Task: estimate the rev-vdW-DF2 result for AlGa5N5As in P3m1.
Answer: DOS within ~0.4 eV of EF 0.132 states/eV per atom

Q: What does DFT (PBEsol) give for orthorhombic Rb₂SiSb₂ in Ibam (remark: doubtful)?
A: The static k value is 11.9.

Q: What does GAM give for rhombohedral Y₈GaSb₃Te₄ in R3̄m?
A: The theoretical VBM–CBM gap is 0.00 eV.

Q: What does DFT (PBEsol) give for tetragonal Ca₃Fe₂O₅I₂ in I4/mmm (remark: doubtful: two programs disagree under PBEsol)?
A: The DOS within ~0.4 eV of EF is 0.412 states/eV per atom.

Task: estimate the revTPSS result for orthorhombic ordered Sc₀.₂₅Al₀.₇₅N in Amm2 (Amm2 atomic arrangement).
Answer: strong-absorption onset (α = 10 μm⁻¹) 3.981 eV, power reflection coefficient at 589 nm 17.88 %, real part of the complex refractive index at 589 nm 2.465, absorption index k at 589 nm 0.000, real part of the complex refractive index at 193 nm 2.330 and absorption index k at 193 nm 1.391

Q: What does rVV10 give for monoclinic C₆F₄BrNO in P2₁?
A: The Hill-averaged shear modulus GH is 4.63 GPa, the aggregate Young's modulus Y (VRH) is 12.28 GPa and the Voigt-Reuss-Hill Poisson ratio ν_VRH is 0.327.

Q: What does DFT (PBEsol) give for rhombohedral Cs₂SnGeI₆ in R3m (uniaxially strained by -1% along [112̄0])?
A: The E(ε) − E(0) is 0.293 meV/atom and the uniaxial stress σ (positive in tension) is -0.210 GPa.

Q: What does OFR2 give for monoclinic HfTaW₂C₄ in C2/m?
A: The E_form is -0.44 eV/atom.

Q: What does WC give for trigonal HgZn₃S₃Se in P3m1 (remark: without LO-TO splitting)?
A: The maximum zone-center phonon frequency (no LO-TO splitting) is 338 cm-1.

Task: estimate the DFT (PBEsol) result for orthorhombic Nb₃Ru₂Mo₃ in Immm.
Answer: volume 15.6 Å^3/atom

Task: estimate the r2SCAN meta-GGA result for orthorhombic CaYSe₂ in Imma.
Answer: theoretical VBM–CBM gap 0.00 eV

Task: estimate the HSEsol result for tetragonal Cs₂N₃Br in P4/mbm (remark: doubtful).
Answer: hole effective mass mh* harmonically averaged over directions 3.843 mₑ

Q: What does r²SCAN-L give for tetragonal Ag₂CuInS₄ in I4̄2m (under biaxial strain of +1.6% in the (001) plane) (remark: doubtful: the average over energy may be far from the value at the Fermi level itself, and can even change the other way)?
A: The DOS within ~0.2 eV of EF is 0.749 states/eV per atom.

Task: estimate the DFT-LDA result for cubic ScO₂ in Fm3̄m.
Answer: DOS within ~0.2 eV of EF 0.995 states/eV per atom, average Fermi velocity 2.885 10⁵ m/s and ΔE (vs. C2/m phase) 350.3 meV/atom

Task: estimate the MS-B86bl result for W17O47 in P2/m (remark: doubtful: it includes the strain energy of another functional's geometry).
Answer: E_form -1.91 eV/atom

Q: What does DFT (PBEsol) give for monoclinic Ba₂Ir₂Al₇Sn in P2/m?
A: The min. optical phonon freq. at Γ (imag. as negative) is 34.70 cm-1.

Task: estimate the LDA (VWN) result for rhombohedral SbNiF₆ in R3̄ (under 4.5 GPa).
Answer: theoretical VBM–CBM gap 0.00 eV

Q: What does HSE06 hybrid DFT give for monoclinic SmAg₂Zn in C2/c?
A: The net magnetization is 1.54 μB per atom.

Q: What does GW (G0W0@r²SCAN) give for monoclinic PdTeO₃ in P2₁/m (+2% (001) biaxial strain, out-of-plane dimension fixed)?
A: The theoretical smallest direct gap is 2.316 eV and the median photon energy hν for optical transitions is 6.837 eV.

Task: estimate the DFT (PBEsol) result for In2AlPAs2 in P-3m1.
Answer: E_form -0.10 eV/atom

Task: estimate the r²SCAN+rVV10 result for monoclinic Sn₃O₄ in P2₁/c (uniaxially strained by -1.5% along [001]).
Answer: volume 16.1 Å^3/atom

Q: What does DFT (PBEsol) give for ZrVCu2Ga4 in P4mm (+3% uniaxial strain along [100], other dimensions held)?
A: The theoretical VBM–CBM gap is 0.00 eV.

Task: estimate the r2SCAN meta-GGA result for tetragonal Ru₄IrCoSi₂ in P4̄m2 (cell parameters taken from Fe₄IrCoSi₂).
Answer: net magnetization 0.73 μB per atom

Task: estimate the r2SCAN meta-GGA result for monoclinic Ba₂Sr₄N₃H₃ in C2/m (under biaxial strain of +1% in the (010) plane).
Answer: volume 21.0 Å^3/atom